DFT results

DFT-HSE06 predicts that Mg4Zn5V6O24 (space group I-4, No. 82) (temperature: 300) has a lattice thermal conductivity in its best direction at 300 K by the Boltzmann equation in HSE06 of 1.33 W/(m K), a mean lattice thermal conductivity with one isotope of each element at 300 K by the Boltzmann equation in HSE06 of 1.17 W/(m K), a share of the heat-carrying phonons' scattering that is by four-phonon collisions at 300 K by the Boltzmann equation in HSE06 of 17.3 %, a free path beyond which half of the heat is carried at 300 K by the Boltzmann equation in HSE06 of 1.0 nm, a lattice thermal conductivity along a at 300 K by the Boltzmann equation in HSE06 of 1.33 W/(m K) and a lattice thermal conductivity along b at 300 K by the Boltzmann equation in HSE06 of 1.33 W/(m K).
DFT-HSE06 gives La2O2(O2) (space group C2/m, No. 12) a lattice thermal conductivity in its best direction at 300 K by the Boltzmann equation in HSE06 of 9.19 W/(m K).
DFT-HSE06 predicts that FrNb3O8 (space group P21/m) (temperature: 300) has a lattice thermal conductivity in its best direction at 300 K by the Boltzmann equation in HSE06 of 1.22 W/(m K), a mean lattice thermal conductivity with one isotope of each element at 300 K by the Boltzmann equation in HSE06 of 0.89 W/(m K), a share of the heat-carrying phonons' scattering that is by four-phonon collisions at 300 K by the Boltzmann equation in HSE06 of 18.8 %, a free path beyond which half of the heat is carried at 300 K by the Boltzmann equation in HSE06 of 1.9 nm, a lattice thermal conductivity along a at 300 K by the Boltzmann equation in HSE06 of 0.39 W/(m K) and a lattice thermal conductivity along b at 300 K by the Boltzmann equation in HSE06 of 1.05 W/(m K).
DFT-HSE06 gives Ga2GeO5 (space group Pbcm, No. 57) (temperature: 300) a lattice thermal conductivity in its best direction at 300 K by the Boltzmann equation in HSE06 of 19.92 W/(m K), a mean lattice thermal conductivity with one isotope of each element at 300 K by the Boltzmann equation in HSE06 of 12.70 W/(m K), a share of the heat-carrying phonons' scattering that is by four-phonon collisions at 300 K by the Boltzmann equation in HSE06 of 7.9 %, a free path beyond which half of the heat is carried at 300 K by the Boltzmann equation in HSE06 of 66.3 nm, a lattice thermal conductivity along a at 300 K by the Boltzmann equation in HSE06 of 9.63 W/(m K) and a lattice thermal conductivity along b at 300 K by the Boltzmann equation in HSE06 of 7.93 W/(m K).
DFT-HSE06 predicts that Mg4CuAg3Sb4 (space group I-4m2, No. 119) (temperature: 300) (remark: k-mesh untested) has a lattice thermal conductivity in its best direction at 300 K by the Boltzmann equation in HSE06 of 0.72 W/(m K), a mean lattice thermal conductivity with one isotope of each element at 300 K by the Boltzmann equation in HSE06 of 0.66 W/(m K), a lattice thermal conductivity along a at 300 K by the Boltzmann equation in HSE06 of 0.63 W/(m K), a lattice thermal conductivity along b at 300 K by the Boltzmann equation in HSE06 of 0.63 W/(m K) and a lattice thermal conductivity along c at 300 K by the Boltzmann equation in HSE06 of 0.72 W/(m K).
HSE06+D3 predicts that HfS3 (space group P21/m) (temperature: 300) has a lattice thermal conductivity in its best direction at 300 K by the Boltzmann equation in HSE06 of 26.31 W/(m K), a mean lattice thermal conductivity with one isotope of each element at 300 K by the Boltzmann equation in HSE06 of 14.16 W/(m K), a share of the heat-carrying phonons' scattering that is by four-phonon collisions at 300 K by the Boltzmann equation in HSE06 of 8.3 %, a free path beyond which half of the heat is carried at 300 K by the Boltzmann equation in HSE06 of 85.8 nm, a lattice thermal conductivity along a at 300 K by the Boltzmann equation in HSE06 of 13.40 W/(m K) and a lattice thermal conductivity along b at 300 K by the Boltzmann equation in HSE06 of 26.31 W/(m K).
DFT-HSE06 predicts that Mg3Zn5O8 (space group P3m1, No. 156) (temperature: 300) has a lattice thermal conductivity in its best direction at 300 K by the Boltzmann equation in HSE06 of 40.40 W/(m K), a mean lattice thermal conductivity with one isotope of each element at 300 K by the Boltzmann equation in HSE06 of 35.13 W/(m K), a share of the heat-carrying phonons' scattering that is by four-phonon collisions at 300 K by the Boltzmann equation in HSE06 of 6.3 %, a free path beyond which half of the heat is carried at 300 K by the Boltzmann equation in HSE06 of 74.4 nm, a lattice thermal conductivity along a at 300 K by the Boltzmann equation in HSE06 of 40.40 W/(m K) and a lattice thermal conductivity along b at 300 K by the Boltzmann equation in HSE06 of 40.40 W/(m K).
DFT-HSE06 gives InGa7O12 (space group P-1) a lattice thermal conductivity in its best direction at 300 K by the Boltzmann equation in HSE06 of 13.05 W/(m K).
DFT-HSE06 gives Be7SiN6 (space group Pmm2, No. 25) (temperature: 300) a lattice thermal conductivity in its best direction at 300 K by the Boltzmann equation in HSE06 of 60.15 W/(m K), a mean lattice thermal conductivity with one isotope of each element at 300 K by the Boltzmann equation in HSE06 of 43.81 W/(m K), a share of the heat-carrying phonons' scattering that is by four-phonon collisions at 300 K by the Boltzmann equation in HSE06 of 4.0 %, a free path beyond which half of the heat is carried at 300 K by the Boltzmann equation in HSE06 of 57.9 nm, a lattice thermal conductivity along a at 300 K by the Boltzmann equation in HSE06 of 60.15 W/(m K) and a lattice thermal conductivity along b at 300 K by the Boltzmann equation in HSE06 of 40.03 W/(m K).
DFT-HSE06 gives calcium orthostannate (space group P-62m, No. 189) (temperature: 300) a lattice thermal conductivity in its best direction at 300 K by the Boltzmann equation in HSE06 of 6.34 W/(m K), a mean lattice thermal conductivity with one isotope of each element at 300 K by the Boltzmann equation in HSE06 of 3.72 W/(m K), a share of the heat-carrying phonons' scattering that is by four-phonon collisions at 300 K by the Boltzmann equation in HSE06 of 17.1 %, a free path beyond which half of the heat is carried at 300 K by the Boltzmann equation in HSE06 of 7.8 nm, a lattice thermal conductivity along a at 300 K by the Boltzmann equation in HSE06 of 2.37 W/(m K) and a lattice thermal conductivity along b at 300 K by the Boltzmann equation in HSE06 of 2.37 W/(m K).
DFT-HSE06 gives sodium cuprate(III) (space group Pnnm, No. 58) (temperature: 300) a lattice thermal conductivity in its best direction at 300 K by the Boltzmann equation in HSE06 of 32.95 W/(m K), a mean lattice thermal conductivity with one isotope of each element at 300 K by the Boltzmann equation in HSE06 of 13.80 W/(m K), a share of the heat-carrying phonons' scattering that is by four-phonon collisions at 300 K by the Boltzmann equation in HSE06 of 18.4 %, a free path beyond which half of the heat is carried at 300 K by the Boltzmann equation in HSE06 of 14.8 nm, a lattice thermal conductivity along a at 300 K by the Boltzmann equation in HSE06 of 3.18 W/(m K) and a lattice thermal conductivity along b at 300 K by the Boltzmann equation in HSE06 of 4.89 W/(m K).
DFT-HSE06 predicts that BaMgPt2O6 (space group P63/mcm, No. 193) (temperature: 300) has a lattice thermal conductivity in its best direction at 300 K by the Boltzmann equation in HSE06 of 16.07 W/(m K), a mean lattice thermal conductivity with one isotope of each element at 300 K by the Boltzmann equation in HSE06 of 11.92 W/(m K), a share of the heat-carrying phonons' scattering that is by four-phonon collisions at 300 K by the Boltzmann equation in HSE06 of 7.2 %, a free path beyond which half of the heat is carried at 300 K by the Boltzmann equation in HSE06 of 29.4 nm, a lattice thermal conductivity along a at 300 K by the Boltzmann equation in HSE06 of 16.07 W/(m K) and a lattice thermal conductivity along b at 300 K by the Boltzmann equation in HSE06 of 16.07 W/(m K).
DFT-HSE06 predicts that tristrontium tungstate (space group P21/c, No. 14) (temperature: 300) has a lattice thermal conductivity in its best direction at 300 K by the Boltzmann equation in HSE06 of 1.78 W/(m K), a mean lattice thermal conductivity with one isotope of each element at 300 K by the Boltzmann equation in HSE06 of 1.68 W/(m K), a share of the heat-carrying phonons' scattering that is by four-phonon collisions at 300 K by the Boltzmann equation in HSE06 of 18.0 %, a free path beyond which half of the heat is carried at 300 K by the Boltzmann equation in HSE06 of 12.2 nm, a lattice thermal conductivity along a at 300 K by the Boltzmann equation in HSE06 of 1.57 W/(m K) and a lattice thermal conductivity along b at 300 K by the Boltzmann equation in HSE06 of 1.69 W/(m K).
DFT-HSE06 predicts that CsYZnTe3 (space group Cmcm) (temperature: 300) has a lattice thermal conductivity in its best direction at 300 K by the Boltzmann equation in HSE06 of 1.35 W/(m K), a mean lattice thermal conductivity with one isotope of each element at 300 K by the Boltzmann equation in HSE06 of 0.83 W/(m K), a share of the heat-carrying phonons' scattering that is by four-phonon collisions at 300 K by the Boltzmann equation in HSE06 of 17.5 %, a free path beyond which half of the heat is carried at 300 K by the Boltzmann equation in HSE06 of 7.6 nm, a lattice thermal conductivity along a at 300 K by the Boltzmann equation in HSE06 of 1.35 W/(m K) and a lattice thermal conductivity along b at 300 K by the Boltzmann equation in HSE06 of 0.31 W/(m K).
DFT-HSE06 gives Ba2MgIrO6 (space group Fm-3m, No. 225) (temperature: 300) (remark: without scattering by spins) a lattice thermal conductivity in its best direction at 300 K by the Boltzmann equation in HSE06 of 7.58 W/(m K), a mean lattice thermal conductivity with one isotope of each element at 300 K by the Boltzmann equation in HSE06 of 7.65 W/(m K), a lattice thermal conductivity along a at 300 K by the Boltzmann equation in HSE06 of 7.58 W/(m K), a lattice thermal conductivity along b at 300 K by the Boltzmann equation in HSE06 of 7.58 W/(m K) and a lattice thermal conductivity along c at 300 K by the Boltzmann equation in HSE06 of 7.58 W/(m K).
DFT-HSE06 gives InGa3O6 (space group Cm) a lattice thermal conductivity in its best direction at 300 K by the Boltzmann equation in HSE06 of 4.29 W/(m K).